Nd/Al co-doped BaTiO3 perovskite (2 Nd replacing Ba and 2 Al replacing Ti per 8 f.u.), one SQS model, zero stress, Cm phase, pseudocubic setting a ≤ b ≤ c, monodomain state at 0 K, mechanically clamped by r²SCAN+rVV10 with PBEsol's Born charges and ε∞ (remark: this method missed its lab check; seems to include a switch that may be irreversible; the cell is polar, so this may be a frozen ferroelectric's response) → large-signal permittivity along a over ±1 MV/cm 170, field-induced polarization along a at 1 MV/cm (stiffer sense) 10.28 μC/cm², Wst (1 MV/cm, E ∥ a, stiffer sense) 4.33 J/cm³, electric-field-induced polarisation at 1 MV/cm along the softer of the ±a directions 19.69 μC/cm², capacitive energy density at an a-axis electric field of 1 MV/cm with the softer polarity 4.50 J/cm³